Calculated properties

When the [Hf(C$_4$H$_3$O$_5$)(OH)$_3$]²⁻ anion in water (distorted octahedral, singlet, ligand bound by 1 alcohol O and 2 carboxyl O; ligand, in any protonation state: L-malate) is calculated with ωB97M-V/SMD//B3LYP-D4 with no outer waters, the WBI(Hf–O_alcohol) is 0.63, the lowest Hf–O(carboxyl) Wiberg bond index is 0.37, the maximum Hf–O(carboxyl) Wiberg bond index (WBI) is 0.39, the WBI_min(Hf–OH) is 0.74 and the largest Hf–hydroxide Wiberg bond order is 0.77.